Calculated properties

Sr2HfTiO6 (P4/mmm), -1% biaxial strain in the (001) plane | PBEsol | strain normal to the (001) plane 0.505 %
MnFe₄ (I4/mmm), (001) plane strained biaxially by +2% | PBE (remark: doubtful) | strain normal to the (001) plane -1.444 %
BaPbZr₂O₆ (P4/mmm), (001) plane strained biaxially by +1% | PBE | strain normal to the (001) plane -0.553 %
Li₂MnCoP₂ (P-4m2), (001) plane strained biaxially by +0.5% | PBE | strain normal to the (001) plane -0.402 %
tetragonal BiOBr, (001) plane strained biaxially by +2.4% | PBE+D3(BJ) | strain normal to the (001) plane -4.073 %
IrAgCuAl₉ (P4mm), (001) plane strained biaxially by +0.75% | PBEsol | strain normal to the (001) plane -0.720 %
Sc₂Te₃ (C2/c), (001) plane strained biaxially by +3% | PBEsol | strain normal to the (001) plane -1.876 %
ZrTiO₄ (I-4m2), (001) plane strained biaxially by +2% | PBEsol | strain normal to the (001) plane -2.515 %
CdTeMoO₆ (P-42₁m), (001) plane strained biaxially by -2.4% | rev-vdW-DF2 | strain normal to the (001) plane 1.811 %
PbSi₄Ge₅ (I-4m2), (001) plane strained biaxially by -1% | r2SCAN | strain normal to the (001) plane 0.713 %
HfO2 (P42/nmc), +1% biaxial strain in the (001) plane | PBEsol | strain normal to the (001) plane -0.393 %
InPS₂Te₂ (C2), (001) plane strained biaxially by -2% | PBE+D3(BJ) | strain normal to the (001) plane 1.813 %
HfTi₆N₇ (I4/mmm), (001) plane strained biaxially by -1% | r2SCAN | strain normal to the (001) plane 0.463 %
monoclinic wolframite ScNbO₄, (001) plane strained biaxially by +2% | r2SCAN | strain normal to the (001) plane -1.692 %
defect chalcopyrite HgIn₂Se₄, (001) plane strained biaxially by +1.5% | PBE | strain normal to the (001) plane -1.577 %
V₂H (I4₁/amd), (001) plane strained biaxially by -1% | r2SCAN | strain normal to the (001) plane 0.665 %
MoGeSi (I4mm), (001) plane strained biaxially by -1.5% | PBEsol | strain normal to the (001) plane 0.708 %
AgCu₂Ga (P4/mmm), (001) plane strained biaxially by +1% | r2SCAN | strain normal to the (001) plane -1.585 %
MnFePdNi5 (P4/mmm), -1.5% biaxial strain in the (001) plane | PBEsol | strain normal to the (001) plane 1.718 %
HfTiO₄ (I-4m2), (001) plane strained biaxially by -2.4% | PBEsol | strain normal to the (001) plane 3.538 %
stannite Cu₂ZnSnSe₄, (001) plane strained biaxially by +1.5% | PBE (remark: doubtful) | strain normal to the (001) plane -1.933 %
SnS₂ (I-42d), (001) plane strained biaxially by -1.2% | PBE | strain normal to the (001) plane 1.289 %
AlVSe₄ (I-4), (001) plane strained biaxially by -2.4% | PBEsol | strain normal to the (001) plane 1.936 %
tetrataenite (FeNi), (001) plane strained biaxially by -1% | PBEsol | strain normal to the (001) plane 0.993 %